Simulation summary

Task: estimate the transition-state theory on rev-vdW-DF2//r2SCAN+rVV10 result for the reaction [C4H9S]* + InMe3 → Me* + [C4H9S]InMe2 (InMe3 = trimethylindium) at a full inhibitor layer of butanethiol (bound by BuSH + OH* → C4H9S* + H2O; 3.3 per nm²) on amorphous HfO2 with 6.7 OH per nm² (1.19 nm² cell, gas at 10 Pa) (remark: not checked against measurements; from a constrained structure, not a true saddle; one patch of a glass that a learned potential made; the products lie above the transition state; with estimated vibrations).
Answer: log10(k/s⁻¹) from the adsorbed state at 250 °C 4.2

Q: What does transition-state theory on optB88-vdW//r2SCAN+rVV10 give for the reaction [C4H9S]* + Ru(chd)(CO)3 → [C4H9S]Ru(chd)(CO)2* + CO (Ru(chd)(CO)3 = tricarbonyl(1,3-cyclohexadiene)ruthenium) at a full inhibitor layer of butanethiol (bound by BuSH → C4H9S* + ½ H2; 6.1 per nm²) on Cu(111) (clean surface) (in-plane cell area 1.48 nm², pressure of the gas 10 Pa) (remark: not checked against measurements; from a constrained structure, not a true saddle; with estimated vibrations)?
A: The log10(k/s⁻¹) from the adsorbed state at 250 °C is -57.4.

Task: estimate the transition-state theory on rev-vdW-DF2//r2SCAN+rVV10 result for the reaction Hf(NMe2)4 → Hf(NMe2)3* + NMe2* (Hf(NMe2)4 = tetrakis(dimethylamido)hafnium) at a full inhibitor layer of butyltrihydroxysilane (bound by Si(nBu)(OH)3 → SiC4H11O3* + ½ H2; 5.4 per nm²), less one molecule per cell, on W(110) (clean surface) (in-plane cell area 1.48 nm², pressure of the gas 10 Pa) (remark: not checked against measurements; from a constrained structure, not a true saddle; the inhibitors move aside, over an unknown barrier; the reference layer relaxed to a lower form; with estimated vibrations).
Answer: log10(k/s⁻¹) from the adsorbed state at 250 °C -46.2

Task: estimate the transition-state theory on rev-vdW-DF2//r2SCAN+rVV10 result for the reaction Ru(tmm)(CO)3 → Ru(tmm)(CO)2* + CO (Ru(tmm)(CO)3 = tricarbonyl(trimethylenemethane)ruthenium) at a full inhibitor layer of (dimethylamino)dimethyl(octyl)silane (bound by SiMe2(nOct)(NMe2) + H* → SiC10H23* + C2H7N; 2.8 per nm²) on amorphous SiO2 with 4.1 OH per nm² (1.45 nm² cell, gas at 10 Pa) (remark: not checked against measurements; from a constrained structure, not a true saddle; one patch of a glass that a learned potential made; the slab has a lower form; with estimated vibrations).
Answer: log10(k/s⁻¹) from the adsorbed state at 250 °C -30.4

Task: estimate the transition-state theory on optB88-vdW//r2SCAN+rVV10 result for the reaction MoO2(acac)2 → MoO2(acac)* + acac* (MoO2(acac)2 = bis(acetylacetonato)dioxomolybdenum) on clean TiN(100) surface (in-plane cell area 1.78 nm², pressure of the gas 10 Pa) (remark: r2SCAN+rVV10 missed its lab check on sticking probabilities; a higher saddle may lie on the way; crowded by its periodic images; the adsorbed molecule has a nearly broken bond; the saddle may be that of another motion).
Answer: log10(k/s⁻¹) from the adsorbed state at 250 °C 4.9